DFT results

[r2SCAN] La₂IrGa (P2₁/m, monoclinic): mean La Bader volume = 24.6 Å³, mean Ir Bader volume = 29.9 Å³, mean Ga Bader volume = 26.3 Å³
[r2SCAN] LaSn₃ (P6₃/mmc, hexagonal): mean La Bader volume = 24.2 Å³, mean Sn Bader volume = 29.4 Å³
[r2SCAN] Y₃S₂ (R3̄m, rhombohedral): color coordinate L* = 77, a* coordinate in CIELAB color space = -1, b* value = 17, CIELAB chroma = 17
[r2SCAN] Ni2Cu2Zn3 (Cmmm): closest Cu–Cu contact distance = 2.38 Å, minimum copper–zinc bond distance d_min = 2.50 Å, minimum nickel–copper bond distance d_min = 2.53 Å, minimum nickel–zinc bond distance d_min = 2.54 Å